Q: What does transition-state theory on r2SCAN+rVV10 give for isopropoxodimethylaluminium adsorbed on a full inhibitor layer of aniline (bound by aniline → C6H6N* + ½ H2; 2.7 per nm²) on W(110) (clean surface) (1.48 nm² supercell, gas pressure 10 Pa) (remark: not checked against measurements; with estimated vibrations)?
A: The log10 of the equilibrium fractional coverage by the intact molecule, ignoring reactions (250 °C) is -2.4.

Task: estimate the r2SCAN+rVV10 result for SiH3(NSi2H6) adsorbed on a full inhibitor layer of butanethiol (bound by BuSH → C4H9S* + ½ H2; 5.6 per nm²), less one molecule per cell, on TiN(100) (clean surface) (1.78 nm² supercell) (remark: its electronic state is in doubt; the reference layer relaxed to a lower form).
Answer: shortest distance from the molecule's Si to an inhibitor's H 3.00 Å, height of the precursor's Si above the undisturbed layer's top heavy atom 3.0 Å and net Bader charge of the adsorbed molecule 0.01 e

Q: What does transition-state theory on ωB97M-V//r2SCAN+rVV10 give for the reaction F* + MoOCl4 → MoOFCl4* (bound by one of its O in the place of that F) on non-crystalline SiO<sub>2</sub> with an areal fluorine density of 4.1 atoms nm⁻² (1.45 nm² supercell, gas pressure 10 Pa) (remark: r2SCAN+rVV10 missed its lab check on sticking probabilities; one patch of a glass that a learned potential made; the slab has a lower form; with estimated vibrations)?
A: The log10 of the rate constant of the reaction from the adsorbed state in s⁻¹ (250 °C) is -4.5.

Task: estimate the ωB97M-V//r2SCAN+rVV10 result for tetrakis(dimethylamido)hafnium adsorbed on a full inhibitor layer of (dimethylamino)trimethylsilane (bound by SiMe3(NMe2) + H* → SiC3H9* + C2H7N; 3.1 per nm²), less one molecule per cell, on hydroxyl-covered (-111) face of monoclinic-phase HfO<sub>2</sub> with 2.3 singly coordinated and 2.3 bridging OH species per nm² (1.31 nm² supercell) (remark: not checked against measurements; the reference layer relaxed to a lower form).
Answer: molecular adsorption energy (negative if bound) -0.83 eV

Q: What does transition-state theory on optB88-vdW//r2SCAN+rVV10 give for the reaction [C4H9S]* + TiI4 → I* + [C4H9S]TiI3 at a full inhibitor layer of butanethiol (bound by BuSH → C4H9S* + ½ H2; 6.1 per nm²), less one molecule per cell, on bare Cu(111) (1.48 nm² cell, gas at 10 Pa) (remark: not checked against measurements; the separated products may be too high; with estimated vibrations)?
A: The log10 of the rate constant of desorption of the gaseous product in s⁻¹ (400 °C) is 12.6.

Task: estimate the transition-state theory on r2SCAN+rVV10 result for the reaction [C3H4F3S]* + Hf(NMe2)4 → NMe2* + [C3H4F3S]Hf(NMe2)3 (Hf(NMe2)4 = tetrakis(dimethylamido)hafnium) at a full inhibitor layer of CF3C2H4SH (bound by CF3C2H4SH → C3H4SF3* + ½ H2; 5.7 per nm²), less one molecule per cell, on bare Ru(0001) (1.57 nm² cell, gas at 10 Pa) (remark: not checked against measurements; a surface atom is drawn up, over an unknown barrier; from a constrained structure, not a true saddle; the final products' energy is unknown; the reference layer relaxed to a lower form; with estimated vibrations).
Answer: log10 of the net rate per site in s⁻¹, ignoring competing reactions (150 °C) -63.4, log10 of the net rate per site in s⁻¹, ignoring competing reactions (250 °C) -52.6 and log10 of the net rate per site in s⁻¹, ignoring competing reactions (350 °C) -45.2

Q: What does transition-state theory on rev-vdW-DF2//r2SCAN+rVV10 give for the reaction Ru(tmm)(CO)3 → Ru(tmm)(CO)2* + CO (Ru(tmm)(CO)3 = tricarbonyl(trimethylenemethane)ruthenium) at a full inhibitor layer of (dimethylamino)trimethylsilane (bound by SiMe3(NMe2) + H* → SiC3H9* + C2H7N; 2.8 per nm²), less one molecule per cell, on hydroxylated (0001) surface of wurtzite ZnO with 5.6 bridging OH groups per nm² (1.44 nm² supercell, gas pressure 10 Pa) (remark: not checked against measurements; from a constrained structure, not a true saddle; the polar slab has an unscreened field; with estimated vibrations)?
A: The log10 of the net rate per site in s⁻¹, ignoring competing reactions (150 °C) is -15.4, the log10 of the net rate per site in s⁻¹, ignoring competing reactions (250 °C) is -12.7 and the log10 of the net rate per site in s⁻¹, ignoring competing reactions (350 °C) is -10.8.